CrNi7 [P4/mmm] by r2SCAN => bandwidth of hyperbolic dispersion 0.00 eV
Hf-Ni compound Hf₂Ni [I4/mcm] by r2SCAN => bandwidth of hyperbolic dispersion 0.00 eV
Cu2Ge [I4/mmm] by r2SCAN => bandwidth of hyperbolic dispersion 0.00 eV
Pt-Al compound Pt₂Al [Pnma] by r2SCAN => bandwidth of hyperbolic dispersion 0.00 eV